| compound | symmetry | case | theory | near-Fermi-level density of states (DOS, window half-width ≈ 0.4 eV) [states/eV per atom] |
|---|---|---|---|---|
| Si3CGe2 | P3m1 | neutral Si-on-C antisite, 24-atom cell | GGA-PBEsol | 0.128 |